Simulation summary

Calculations on the (100) surface of Pd2AuGa2 [P4/mbm] (7.1 Å film) with hybrid DFT (HSE06) yield a work function of 4.6 eV.